Simulation summary

antimony replacing a dangling-bond germanium atom back-bonded to three germanium atoms close to the Ge(001)–GeO₂ interface, 1.4 Å into the Ge from interface 2
functional: HISS
remark: one site in one model; one charge is only metastable; an unsure charge correction; the same calculation in HSE06 missed its lab check
thermodynamic transition level ε(0/-2) relative to the Ge valence band maximum: 1.13 eV